Calculations on the initial uptake of HfCl4 after the inhibitor butanoic acid (100 Pa; a layer with a one-molecule gap in each cell wherever it stays) on clean W(110) vs. amorphous SiO2 with 4.1 OH/nm² (precursor at 10 Pa) with transition-state theory on r2SCAN+rVV10 (no better than guessing on published processes) (remark: this method missed its lab check on sticking probabilities; first steps on ideal surfaces, not a film's selectivity; one patch of a glass that a learned potential made; the slab has a lower form; this approach missed its lab check on selectivity; uptake on SiO2 is rough; uptake on W(110) is rough) yield a base-10 logarithm of the uptake rate on W(110) relative to SiO2 at 150 °C of 0.0, a base-10 logarithm of the uptake rate on W(110) relative to SiO2 at 250 °C of 0.0 and a base-10 logarithm of the uptake rate on W(110) relative to SiO2 at 350 °C of 0.0.